DFT results

Formula, Method, Remark, Result, expt.
Ti₂AlN contact to 3C-SiC (110), r2SCAN, -, interface energy 0.67 J/m², -
amorphous SiO₂/predominantly crystalline HfO₂ with an oxide layer of tin at 3.6×10¹⁴ cations/cm², r2SCAN with HSE06's opening, a learned potential made the glass; this method failed its lab check, calculated slab gap 3.842 eV, -
TiH₂ contact to 3C-SiC (110), r2SCAN, -, interface energy 1.78 J/m², -
TiSi₂ contact to 4H-SiC (0001̄), r2SCAN with HSE06 band edges, this method failed its lab check, electron barrier 1.65 eV; hole barrier 1.48 eV, -
RuAl (110) coating on BaF₂ (110) (fluorite structure), r2SCAN+rVV10, this method failed a lab check: a work of adhesion's change between two substrates, work of separation 0.48 J/m²; work of adhesion (at most twice the metal's surface energy) 0.48 J/m²; contact angle 145 degrees, -
amorphous Tm₀.₉Ba₀.₁O₁.₄₅/4H-SiC gate stack, r2SCAN with hybrid band edges, a learned potential made the glass; 4f levels left out, hole barrier 2.379 eV, -
Ni (111) coating on ZrO₂ (101) (tetragonal zirconia structure), r2SCAN+rVV10 with HSE06 band edges, -, electron barrier 1.93 eV, "Ni on ZrO2: Schottky barrier for electrons 3.2 eV (ALD film on (100) Si, internal photoemission)"
I4/mmm Ca4P2O(001) on F-43m BAs(110), r2SCAN+rVV10, -, work of separation 0.47 J/m²; shortest distance across 2.96 Å; interface dipole -1.04 eV, -